Q: What does PBE0-D3(BJ)//ωB97X-D3(BJ) give for the gas-phase ion-pair dissociation e⁻ + MoFCl3 → MoFCl2⁺ + Cl⁻ + e⁻ (remark: not checked against measurements)?
A: The thermodynamic energy threshold E_thr at 0 K is 8.96 eV.

Task: estimate the PBEsol on HSE06 geometries result for a vacancy of O next to a vacancy of Si in HfSiO4 (I41/amd) (charge -1, spin 1/2, about C1 symmetry, nucleus: Si with 4 O at 1.62 to 1.63 Å, 5.46 Å from the atom with the most spin) (remark: this charge is never the stable one; the isotropic part lacks core polarization).
Answer: isotropic ²⁹Si hyperfine parameter A_iso -1.11 MHz and ²⁹Si dipolar hyperfine coupling T (A∥ = a_iso + 2T) -0.25 MHz

Task: estimate the RPBE//rev-vdW-DF2 result for the elementary step NH3* + I* → NH2* + HI* on Al/Ir-terminated IrAl(110).
Answer: activation barrier with respect to the separately adsorbed reactants 1.84 eV

Q: What does transition-state theory on r2SCAN+rVV10 give for the etch step (*Si)(*SiH)2SiCl + HCl(g) → (*SiH)2SiCl2 + *SiH (HCl breaking the Si-Si back bond) on Si(110) with a monolayer of H (one on each outermost Si atom) (lateral cell size: 1.25 nm²) (remark: this method missed its lab check on barriers)?
A: The log base 10 of the number of barrier crossings per second per open site from the gas at 25 °C and 1 Torr is -31.8, the log base 10 of the number of barrier crossings per second per open site from the gas at 250 °C and 1 Torr is -16.6, the log base 10 of the number of barrier crossings per second per open site from the gas at 600 °C and 1 Torr is -8.4, the log10 of the forward rate constant (s⁻¹) at 25 °C, starting from the adsorbed reactant is -25.4 and the log10 of the forward rate constant (s⁻¹) at 250 °C, starting from the adsorbed reactant is -9.2.

Q: What does transition-state theory on optB88-vdW//r2SCAN+rVV10 give for the reaction O-H* + Hf(NEtMe)4 → O-Hf(NEtMe)3* + HNEtMe (Hf(NEtMe)4 = tetrakis(ethylmethylamido)hafnium) at a full inhibitor layer of trimethoxy(propyl)silane (bound by Si(nPr)(OMe)3 + H* → SiC5H13O2* + CH4O; 2.8 per nm²), less one molecule per cell, on amorphous SiO2 with 4.1 OH per nm² (1.45 nm² cell, gas at 10 Pa) (remark: not checked against measurements; one patch of a glass that a learned potential made; the slab has a lower form; with estimated vibrations)?
A: The Arrhenius activation energy for desorption of the gaseous product at 250 °C is 0.73 eV and the log10 k_des (k_des in s⁻¹) for the gaseous product at 250 °C is 11.1.

Q: What does RPBE//rev-vdW-DF2 give for the reaction star-C4* → CCC* + C* on Co/Si-terminated CoSi(100) (star-C4: three bare carbon atoms around a fourth) (remark: not checked against measurements; the surface itself rearranges)?
A: The energy of reaction with all species adsorbed separately is 0.24 eV.

Q: What does r2SCAN+rVV10 give for a vacuum-separated Hf0.5Zr0.5O2 (101) slab containing 8 cation planes and constructed from the non-centrosymmetric orthorhombic structure (space group Pca2_1) (polar along c, Hf and Zr ordered in alternate layers, positive face with 3 adsorbed H2O minus 1 H⁺, negative face with 3 adsorbed H2O plus 1 H⁺, all per 37 Å²) (remark: not checked against measurements; some molecules are loosely bound and turn easily; sensitive to the arrangement of H; the k-mesh can miss a band edge)?
A: The ionization potential of the positively poled surface is 5.55 eV, the IP on the negative side of the polarization is 5.97 eV, the electron affinity E_vac − E_C on the side with positive bound polarization charge is 1.09 eV, the EA (negative polar face) is 1.50 eV and the calculated bandgap (counting any surface states) is 4.47 eV.

Q: What does r2SCAN+rVV10 give for polar orthorhombic (Pca21) HfO2 ((011) film at -1% biaxial strain)?
A: The average effective coordination number of Hf is 6.8, the d_mean(Hf), bond length is 2.126 Å, the average effective coordination number of O is 3.4 and the d_mean(O), bond length is 2.124 Å.

Task: estimate the B2GP-PLYP-D3(BJ)//ωB97X-D3(BJ) result for the gas-phase dissociative ionization e⁻ + MoO2Cl(OEt) → MoOCl(OEt)⁺ + O + 2 e⁻ (remark: not checked against measurements).
Answer: thermodynamic energy threshold E_thr at 0 K 14.47 eV

Q: What does optB88-vdW//r2SCAN+rVV10 give for the reaction MoF6 → MoF6* (between the inhibitors) at a full inhibitor layer of butanal (bound by butanal → C4H7O* + ½ H2; 5.6 per nm²), less one molecule per cell, on clean TiN(100) (1.78 nm² periodic slab model) (remark: not checked against measurements)?
A: The reaction energy with the products still adsorbed, referenced to the separated reactants is -3.16 eV.

Task: estimate the r2SCAN+rVV10 result for SiMe3Cl adsorbed on Si0.5Ge0.5(100)-(2×1), with one Cl on each dimer atom (associative (non-dissociative) adsorption at 0.82 nm⁻²) (remark: not checked against measurements; one random arrangement of the alloy).
Answer: energy of adsorption, negative when adsorption is favorable -0.31 eV

Q: What does rev-vdW-DF2 give for Ag_3 on bare Ge(100)-p(2×2) featuring buckled surface dimers, no passivation (most stable configuration found, no reaction with the surface) (remark: the same calculation in r2SCAN+rVV10 missed its lab check; may include a change of the surface itself)?
A: The binding energy per atom relative to isolated adatoms (positive = bound) is 0.38 eV, the E/atom above the bulk metal is 0.46 eV and the average energy per atom needed to remove all atoms of the cluster from the surface to vacuum as free atoms is 2.30 eV.

Task: estimate the r2SCAN+rVV10//rev-vdW-DF2 result for solid Ga(C9H11F6N2O)(Me)2 (C9H11F6N2O has SMILES CN(C)CCN=C(C=C([O-])C(F)(F)F)C(F)(F)F) (ordered P21/c representation of a disordered molecular crystal, 4-formula-unit primitive cell, hypothetically packed as in the analogous In compound) (remark: the same calculation in rev-vdW-DF2 missed its lab check on differences between like compounds; melting and decomposition are ignored).
Answer: log₁₀[p_vap(25 °C)/Pa] -2.7, log₁₀[p_vap(75 °C)/Pa] 0.1, log₁₀[p_vap(125 °C)/Pa] 2.2 and equilibrium sublimation temperature at p = 1 Torr 395 K

Q: What does r2SCAN-D4//ωB97X-D3(BJ) give for the P(OH)⁺ + OH⁻ channel in the electron-impact ion-pair dissociation of gas-phase P(OH)2 (remark: not checked against measurements)?
A: The thermodynamic energy threshold E_thr at 0 K is 10.94 eV.

Q: What does harmonic transition-state theory on rev-vdW-DF2 give for CH3C(CH2)CH3* → CH3C(CH)CH3* + H* on Ru(10-11) (remark: this method missed its lab check on barriers)?
A: The log10 of the rate constant of the forward reaction in s⁻¹ at 200 °C is 11.0, the log10 of the rate constant of the forward reaction in s⁻¹ at 300 °C is 11.4, the log10 of the rate constant of the forward reaction in s⁻¹ at 400 °C is 11.7, the log10 of the site-normalized backward rate constant in s⁻¹ at unit coverages, 300 °C is 6.8 and the log10 γ at 300 °C, γ = reaction probability per gas-surface collision is 0.0.

Task: estimate the HSE06 (partly with r2SCAN force constants) + T-matrix and Boltzmann transport result for H at an interstitial site (H(i)) in 4H-silicon carbide (4H structure, charge state +1, defect density 1e20 cm^-3, orientationally averaged, electron-phonon scattering not included) (remark: the same calculation in r2SCAN missed its lab check on dopants that give free carriers; the defect's scattering is probably a little low; rough, as an atom is too loosely held to be harmonic).
Answer: lattice thermal conductivity at 300 K with defect scattering from force-constant changes only (defect mass neglected) 241 W/(m K)